Crystal  System  Functional  Principal ¹⁷O hyperfine value (smallest in size) [MHz]  Principal ¹⁷O hyperfine value (middle in size) [MHz]  Principal ¹⁷O hyperfine value (largest in size) [MHz]  Core-polarization part of the isotropic ¹⁷O hyperfine coupling [MHz]
baddeleyite-type HfO<sub>2</sub>  interstitial W atom, charge +1, spin 1/2, about C1 symmetry, nucleus: O with 3 Hf at 2.03 to 2.12 Å, 2.93 Å from the atom with the most spin  HSE06 hybrid DFT  -17.0  -17.1  -29.1  2.89
alpha-quartz SiO<sub>2</sub>  Sn on the Si site adjacent to an O self-interstitial, charge +2, spin 1, about C1 symmetry, nucleus: O with 2 Si at 1.61 to 1.62 Å, 2.82 Å from the atom with the most spin  HSE06 hybrid DFT  0.17  0.24  -3.54  0.77
alpha-Al<sub>2</sub>O<sub>3</sub>  N on the O site adjacent to an O vacancy, charge 0, spin 1/2, about C1 symmetry, nucleus: O with 4 Al at 1.86 to 1.99 Å, 1.94 Å from the atom with the most spin, mean of 2 alike  HSE06 hybrid DFT  -13.5  -13.6  -26.2  3.06